{"formula": "GaAl4N2P3", "sg": "I-4m2", "xc": "PET-OMat-S (machine-learned potential)", "elastic stiffness c44 [GPa]": 78.56, "Poisson's ratio (Voigt–Reuss–Hill average)": 0.270, "HV (empirical estimate) [GPa]": 8.757, "longitudinal sound speed in the polycrystalline material [km/s]": 7.723, "S-wave velocity of the polycrystalline material [km/s]": 4.333, "Debye temperature from elastic constants [K]": 569.1}
{"formula": "In8P7As", "sg": "F-43m", "xc": "PBEsol", "elastic stiffness c44 [GPa]": 42.13, "Poisson's ratio (Voigt–Reuss–Hill average)": 0.292, "HV (empirical estimate) [GPa]": 4.765, "longitudinal sound speed in the polycrystalline material [km/s]": 4.690, "S-wave velocity of the polycrystalline material [km/s]": 2.542, "Debye temperature from elastic constants [K]": 286.1}
{"formula": "Mg4Cu3In", "sg": "P4/mmm, tetragonal", "xc": "PET-OMAD-S (machine-learned potential)", "remark": "doubtful: it relaxed to a cell whose proportions differ from the given one's by over 8%", "elastic stiffness c44 [GPa]": 51.45, "Poisson's ratio (Voigt–Reuss–Hill average)": 0.316, "longitudinal sound speed in the polycrystalline material [km/s]": 4.415, "S-wave velocity of the polycrystalline material [km/s]": 2.290, "Debye temperature from elastic constants [K]": 298.6}
{"formula": "Fe2Co2PtNi", "sg": "P4/mmm", "xc": "EAM (force field)", "elastic stiffness c44 [GPa]": 120.2, "Poisson's ratio (Voigt–Reuss–Hill average)": 0.347}
{"formula": "Ge7Sn9", "sg": "P3m1, trigonal", "xc": "PET-OMat-S (machine-learned potential)", "elastic stiffness c44 [GPa]": 21.16, "Poisson's ratio (Voigt–Reuss–Hill average)": 0.244, "HV (empirical estimate) [GPa]": 3.886, "longitudinal sound speed in the polycrystalline material [km/s]": 3.789, "S-wave velocity of the polycrystalline material [km/s]": 2.204, "Debye temperature from elastic constants [K]": 232.0}
{"formula": "Y5In", "sg": "P4/mmm, tetragonal", "xc": "SevenNet-0 (machine-learned potential)", "elastic stiffness c44 [GPa]": 5.11, "Poisson's ratio (Voigt–Reuss–Hill average)": 0.437, "longitudinal sound speed in the polycrystalline material [km/s]": 3.210, "S-wave velocity of the polycrystalline material [km/s]": 1.073, "Debye temperature from elastic constants [K]": 115.8}
{"formula": "TaHf2W3", "sg": "P4/mmm, tetragonal", "xc": "PET-OMat-S (machine-learned potential)", "elastic stiffness c44 [GPa]": 47.92, "Poisson's ratio (Voigt–Reuss–Hill average)": 0.391, "longitudinal sound speed in the polycrystalline material [km/s]": 3.769, "S-wave velocity of the polycrystalline material [km/s]": 1.595, "Debye temperature from elastic constants [K]": 204.5}
{"formula": "TiOs2Pb", "sg": "Fm-3m, cubic", "xc": "PBEsol", "elastic stiffness c44 [GPa]": 101.1, "Poisson's ratio (Voigt–Reuss–Hill average)": 0.322, "longitudinal sound speed in the polycrystalline material [km/s]": 4.687, "S-wave velocity of the polycrystalline material [km/s]": 2.401, "Debye temperature from elastic constants [K]": 317.6}
{"formula": "TiTa4", "sg": "R-3m, rhombohedral", "xc": "MACE-MPA-0 (machine-learned potential)", "elastic stiffness c44 [GPa]": 23.54, "Poisson's ratio (Voigt–Reuss–Hill average)": 0.421, "longitudinal sound speed in the polycrystalline material [km/s]": 3.779, "S-wave velocity of the polycrystalline material [km/s]": 1.395, "Debye temperature from elastic constants [K]": 180.1}
{"formula": "CrGeN2", "sg": "P63/mmc", "xc": "PET-OMat-S (machine-learned potential)", "elastic stiffness c44 [GPa]": 124.8, "Poisson's ratio (Voigt–Reuss–Hill average)": 0.214, "longitudinal sound speed in the polycrystalline material [km/s]": 7.505, "S-wave velocity of the polycrystalline material [km/s]": 4.527, "Debye temperature from elastic constants [K]": 684.1}
{"formula": "BaPdTe", "sg": "I41md", "xc": "PET-OMAD-S (machine-learned potential)", "elastic stiffness c44 [GPa]": 19.65, "Poisson's ratio (Voigt–Reuss–Hill average)": 0.318, "longitudinal sound speed in the polycrystalline material [km/s]": 3.448, "S-wave velocity of the polycrystalline material [km/s]": 1.783, "Debye temperature from elastic constants [K]": 194.2}
{"formula": "Hg6S5Te", "sg": "P3m1", "xc": "Stillinger-Weber (force field)", "elastic stiffness c44 [GPa]": 19.47, "Poisson's ratio (Voigt–Reuss–Hill average)": 0.352, "longitudinal sound speed in the polycrystalline material [km/s]": 3.405, "S-wave velocity of the polycrystalline material [km/s]": 1.629, "Debye temperature from elastic constants [K]": 183.4}
{"formula": "ScInN2", "sg": "R3m, rhombohedral", "xc": "MACE-MPA-0 (machine-learned potential)", "elastic stiffness c44 [GPa]": 33.87, "Poisson's ratio (Voigt–Reuss–Hill average)": 0.344, "longitudinal sound speed in the polycrystalline material [km/s]": 5.785, "S-wave velocity of the polycrystalline material [km/s]": 2.824, "Debye temperature from elastic constants [K]": 379.6}
{"formula": "La3LuS6", "sg": "P3m1", "xc": "PET-OMAD-S+D3(BJ) (machine-learned potential)", "remark": "doubtful: it relaxed to a cell whose proportions differ from the given one's by over 8%", "elastic stiffness c44 [GPa]": 29.79, "Poisson's ratio (Voigt–Reuss–Hill average)": 0.368, "longitudinal sound speed in the polycrystalline material [km/s]": 3.974, "S-wave velocity of the polycrystalline material [km/s]": 1.817, "Debye temperature from elastic constants [K]": 213.0}
{"formula": "InAsO3", "sg": "R3m, rhombohedral", "xc": "PET-MAD-S 1.6 (machine-learned potential)", "elastic stiffness c44 [GPa]": 15.97, "Poisson's ratio (Voigt–Reuss–Hill average)": 0.374, "longitudinal sound speed in the polycrystalline material [km/s]": 4.920, "S-wave velocity of the polycrystalline material [km/s]": 2.206, "Debye temperature from elastic constants [K]": 297.3}
{"formula": "HfPdZn2", "sg": "P4/mmm, tetragonal", "xc": "HSE06", "elastic stiffness c44 [GPa]": 62.91}
{"formula": "BaMgIn3", "sg": "I4mm", "xc": "PET-OMAD-S (machine-learned potential)", "elastic stiffness c44 [GPa]": 19.86, "Poisson's ratio (Voigt–Reuss–Hill average)": 0.277, "longitudinal sound speed in the polycrystalline material [km/s]": 3.171, "S-wave velocity of the polycrystalline material [km/s]": 1.762, "Debye temperature from elastic constants [K]": 190.9}
{"formula": "Ga3Al3N2As4", "sg": "P3m1", "xc": "PBEsol", "elastic stiffness c44 [GPa]": 35.19, "Poisson's ratio (Voigt–Reuss–Hill average)": 0.330, "HV (empirical estimate) [GPa]": 4.777, "longitudinal sound speed in the polycrystalline material [km/s]": 5.226, "S-wave velocity of the polycrystalline material [km/s]": 2.630, "Debye temperature from elastic constants [K]": 330.9}
{"formula": "Ba2CdH6", "sg": "Fm-3m", "xc": "optB88-vdW", "elastic stiffness c44 [GPa]": 26.75, "Poisson's ratio (Voigt–Reuss–Hill average)": 0.231, "longitudinal sound speed in the polycrystalline material [km/s]": 3.991, "S-wave velocity of the polycrystalline material [km/s]": 2.360, "Debye temperature from elastic constants [K]": 314.4}
{"formula": "MgHg4STe4", "sg": "I-4m2, tetragonal", "xc": "MACE-MPA-0 (machine-learned potential)", "elastic stiffness c44 [GPa]": 18.92, "Poisson's ratio (Voigt–Reuss–Hill average)": 0.332, "longitudinal sound speed in the polycrystalline material [km/s]": 2.914, "S-wave velocity of the polycrystalline material [km/s]": 1.460, "Debye temperature from elastic constants [K]": 149.8}
{"formula": "Hf2CO", "sg": "P4/nmm, tetragonal", "xc": "SevenNet-0 (machine-learned potential)", "elastic stiffness c44 [GPa]": 73.85, "Poisson's ratio (Voigt–Reuss–Hill average)": 0.296, "longitudinal sound speed in the polycrystalline material [km/s]": 4.975, "S-wave velocity of the polycrystalline material [km/s]": 2.677, "Debye temperature from elastic constants [K]": 387.6}
{"formula": "Na2RhO2F", "sg": "P-3m1", "xc": "PET-OMat-S (machine-learned potential)", "elastic stiffness c44 [GPa]": 45.36, "Poisson's ratio (Voigt–Reuss–Hill average)": 0.252, "longitudinal sound speed in the polycrystalline material [km/s]": 5.893, "S-wave velocity of the polycrystalline material [km/s]": 3.392, "Debye temperature from elastic constants [K]": 495.7}
{"formula": "LiSbTe2", "sg": "R-3m, rhombohedral", "xc": "PET-OMAD-S+D3(BJ) (machine-learned potential)", "elastic stiffness c44 [GPa]": 30.84, "Poisson's ratio (Voigt–Reuss–Hill average)": 0.275, "longitudinal sound speed in the polycrystalline material [km/s]": 3.395, "S-wave velocity of the polycrystalline material [km/s]": 1.892, "Debye temperature from elastic constants [K]": 212.7}
{"formula": "half-Heusler MgPtSn", "xc": "LDA", "elastic stiffness c44 [GPa]": 30.71, "Poisson's ratio (Voigt–Reuss–Hill average)": 0.355, "longitudinal sound speed in the polycrystalline material [km/s]": 3.942, "S-wave velocity of the polycrystalline material [km/s]": 1.869, "Debye temperature from elastic constants [K]": 229.2}